{"formula": "PmLuO3", "sg": "Cm", "xc": "DFT-HSE06", "remark": "4f levels left out", "calculated bandgap [eV]": 5.19}
{"formula": "VPdIn", "sg": "P63/mmc", "xc": "DFT-PBE", "mean atomic volume [Å3/atom]": 17.2}